First-principles data

[r²SCAN+rVV10] Hf2Si2O5N2 in the amorphous state, reaction Si-O + HBr → Si-Br + H-O of one molecule with one Si-O bond, one site chosen for a low-lying TS, d(Si–O) = 1.64 Å, ∠Si–O–Si = 135°, 4 O on the attacked Si, 2 Si on the leaving O (remark: a learned potential made the glass; other bonds change too; the molecule splits at another bond first): zero-point correction to the reaction energy (from the free gas and the empty glass) = 0.14 eV
[r²SCAN+rVV10] amorphous sp²-bonded BN, reaction B-N + HCl → B-Cl + H-N of one molecule with one B-N bond, at one 1.51 Å bond picked for a low product, with the attacked B bonded to 3 N, and the leaving N to 3 B at angles of 105° and 135° to the bond (remark: the glass is a bond-switching model; the molecule splits at another bond first): zero-point correction to the reaction energy (from the free gas and the empty glass) = 0.20 eV